Calculated properties

Zn4SeS3 [P-43m], Sb on S's site, an ordered alloy / hybrid DFT (HSE06) (remark: a charge may not be stable; the host's gap may be too narrow; not checked against measurements) / (+2/+1) double donor level above the valence band: 0.27 eV / (+2/+1) double donor level below the conduction band: 2.76 eV
wurtzite zinc(II) oxide [P6_3mc], Li atom occupying a Zn lattice site adjacent to a Li atom occupying a Zn lattice site, in its lowest form at each charge / HSEsol (remark: not checked against measurements) / (0/−1) acceptor level above the valence band: 0.70 eV / d(E_T − E_V)/dp, 0/-1 level: -36 meV/GPa / d[E_C − ε(0/-1)]/dP: 50 meV/GPa